Simulation summary

Calculations on tetragonal (P42/nmc) Hf0.5Zr0.5O2 with Se on 3.12% of the anion sites (stress-free, one quasi-random Hf16Zr16O62Se2 cell) with r2SCAN+rVV10 (remark: the tetragonal cell is distorted, and is tetragonal only on average) yield an average Born effective charge of Hf of 5.23 e, an average Born effective charge of Zr of 5.36 e, an average Born effective charge of O of -2.68 e and an average Born effective charge of Se of -1.67 e. With r2SCAN+rVV10, we obtain for Hf0.75Zr0.25O2 in the tetragonal P42/nmc phase (fully relaxed Hf24Zr8O64 supercell, one special quasi-random structure) an average Born effective charge of Hf of 5.30 e, an average Born effective charge of Zr of 5.38 e and an average Born effective charge of O of -2.66 e.